Computed values

Si7C in Pmm2, #25, +1.2% uniaxial strain along [010]; mBEEF; elastic strain energy: 1.627 meV per atom; stress along the uniaxial loading direction (positive for tension): 2.560 GPa
AlGa3AsSb3 in Pmm2; HSE12; calculated band gap: 1.1 eV